DFT results

TS2 for the aqueous H2O2 oxidation of the Al-Sb bond in the AlCl2(H2O)-SbH2 cluster model of AlSb, 3 further explicit waters, etchant at 1 mol/L, multistep oxidation; at this point: Sb-O forms, Al-Sb breaks, O-O breaks and H transfer by B3LYP-D4/C-PCM → distance between the central Al and the leaving Sb 2.778 Å, imaginary frequency magnitude 472 cm-1